Crystal, Symmetry, Case, Method, Remark, Result, lab value
Li₂NbBiO₆, "R3̄, #148", "(112̄0) slab, t_film = 5.3 Å", LDA, doubtful: it includes the strain energy of another functional's geometry, surface energy 1.14 J m-2, -
Ge₂CO₂, "I4̄m2, #119", -, SCAN, -, hole effective mass (harmonic mean over directions) 0.632 mₑ, -
Ni₃Al₅, "P4/mmm, #123", "neutral Ni monovacancy (V_Ni) (site 3 of 3), calculated in a cell of 32 atoms", PBEsol, -, average outward relaxation of the first-neighbor shell around the defect -0.027 angstrom; largest host-atom relaxation distance 0.223 angstrom, -
LaPd₂Al₂, "P4/nmm, #129", "(100) slab, t_film = 4.4 Å", PBEsol, -, work function Φ 3.84 eV, -
Ba3Sr, Fm-3m, "neutral Ba vacancy (next to 8 Ba), 32-atom cell, Ba-rich", PBEsol, -, formation energy E_f 0.95 eV, -
Nb₂CuAl, "Pmmm, #47", biaxial ε_∥ = -0.5% on (001) ≡ {100}_tet, PBEsol, -, density of states N(E) averaged over approximately E_F ± 0.4 eV 0.657 states/eV per atom, -
Au₂CuSn₃, "P3̄m1, #164", "(101̄0) slab, t_film = 7.4 Å", r2SCAN, -, work function Φ 4.31 eV, -
Rh₂Bi, "Fm3̄m, #225", "Pb dopant on a Bi site (Pb_Bi), 1 out of 8", rev-vdW-DF2, -, density of states N(E) averaged over approximately E_F ± 0.4 eV 0.582 states/eV per atom, -
NbWS₄, "P6̄m2, #187", "Bi dopant on a Nb site (Bi_Nb), 1 out of 4", r²SCAN+rVV10, -, density of states N(E) averaged over approximately E_F ± 0.4 eV 0.192 states/eV per atom, -
ordered Hf₀.₅Zr₀.₅Se₂, "R3̄m, #166", "(112̄0) slab, t_film = 5.0 Å", PBE, -, mean nearest-neighbour distance 2.634 angstrom; slab thickness between the outermost nuclei 3.000 angstrom; minimum nearest-neighbour distance 2.630 angstrom, -
ordered ZnIn₀.₅Ga₀.₅AlO₄, "C2/m, #12", -, PBEsol, doubtful, hole effective mass (harmonic mean over directions) 2.101 mₑ, -
Ga3NPAs, P3m1, "(11-20) surface, 5.6 Å film", PBE, -, conduction band minimum below the vacuum level 4.37 eV, -
SnGeSi₄, "Imm2, #44", "(010) slab, H-terminated 6.0 Å slab", PBEsol, -, "distance between the slab's top and bottom atomic planes, not counting H 4.085 angstrom; shortest distance between non-H atoms 2.339 angstrom", -
Ta₂WRu, "P4/mmm, #123", "(110) slab, t_film = 4.5 Å", r²SCAN+SOC, doubtful: it includes the strain energy of another functional's geometry, surface energy 2.92 J m-2, -
orthorhombic silver indium disulfide, -, "(010) slab, t_film = 16.3 Å", r2SCAN, -, IP 6.03 eV, -
ScInGaN₃, "P2₁/m, #11", "(100) slab, t_film = 16.7 Å", PBE, -, surface energy 2.30 J m-2, -
ordered ZnGa₀.₅Al₁.₅O₄, "Cm, #8", -, PBE0, -, theoretical max. energy gap near E_F 5.102 eV; theoretical HOMO-LUMO gap 5.102 eV, -
Tl₂SnF₆, "P3̄m1, #164", -, PBE, -, average ε_∞ 2.827; n_∞ (orientational average) 1.681; extraordinary minus ordinary refractive index -0.039, -
B3 zinc monoxide, -, "(110) slab, t_film = 11.3 Å", HSE06@PBE, -, theoretical energy band gap 2.72 eV, "bulk ZnO (zinc blende, F-43m): band gap 3.27 eV"
ordered Zr₀.₅Ti₀.₅Se₂, "P2/m, #10", -, PBE+D3(BJ), -, lattice constant a 5.911 angstrom; b-axis lattice constant 3.609 angstrom; c-axis length 6.257 angstrom; calculated density 5.659 g cm⁻³; mean nearest-neighbour distance 2.585 angstrom; β angle of the conventional unit cell 90.08 degrees, -
1T-NbSe2, P-3m1, -, PBE+D3(BJ), -, lattice constant a 3.425 angstrom; c-axis length 6.100 angstrom; calculated density 6.722 g cm⁻³; mean nearest-neighbour distance 2.596 angstrom; mean interlayer distance 6.100 angstrom, "a = 3.53, c = 6.29 Å (CdI2 type, listed with 1050 C); NbSe2 (hexagonal, P63/mmc): density 6.3 g/cm³ (298 K)"
ordered Ge₁.₅Si₁.₅N₄, "C2, #5", -, PBE0, -, theoretical max. energy gap near E_F 5.045 eV; theoretical HOMO-LUMO gap 5.045 eV, -
NaBaPdH₃, "P6₃/mmc, #194", "Ca dopant on a Na site (Ca_Na), 1 out of 6", PBE, -, substitution energy 0.00 eV, -
ordered Hf₀.₅Zr₀.₂₅Ti₀.₂₅S₂, "C2/m, #12", "2D sheet, thickness of 2 layers", LDA, -, hole effective mass (harmonic mean over directions) 0.205 mₑ, -